the Σ5(310) symmetric tilt grain boundary of Ag with segregated B and C was studied in our DFT code (PBE), where its boundary energy equals -1.23 J/m², its work of separation equals 1.24 J/m² and its boundary expansion equals 0.695 Å.
Within DFT (PBE), the Σ5(210) grain boundary of tungsten doped with two boron atoms is found to have a boundary energy of -2.88 J/m², an embrittling potency of -0.437 eV per solute, a segregation energy of the least bound solute of -3.28 eV and a boundary expansion of 0.647 Å.
Within DFT (PBE), the Σ5(310) symmetric tilt grain boundary of Mo with segregated B and P is found to have a boundary energy of -1.23 J/m², an embrittling potency of 0.026 eV per solute, a segregation energy of the least bound solute of -2.21 eV and a boundary expansion of 0.620 Å.
Within our DFT code (PBE), the Ge-containing Σ = 5 (310) CSL boundary in Pd is found to have a boundary energy of 0.325 J/m², an embrittling potency of -0.115 eV per solute, a segregation energy of the least bound solute of -0.881 eV and a boundary expansion of 0.860 Å.
W Σ5(210) with two Be was studied in our DFT code (PBE), where its boundary energy equals -0.603 J/m², its embrittling potency equals -0.529 eV per solute and its boundary expansion equals 0.924 Å.
Within DFT (PBE), Al Σ11(113) with Co and Pt is found to have a boundary energy of -0.249 J/m², a work of separation of 1.84 J/m², a segregation energy of the least bound solute of -0.555 eV and a boundary expansion of 0.592 Å.
Within VASP (PBEsol), the Σ7(21-30) GB in Re with two segregated B solutes is found to have a boundary energy of -0.065 J/m², a work of separation of 6.51 J/m² and an embrittling potency of -1.10 eV per solute.
Al Σ5(210) with Cu and Na was studied in our DFT code (PBE), where its boundary energy equals -0.053 J/m², its work of separation equals 1.35 J/m² and its segregation energy equals -0.651 eV per solute.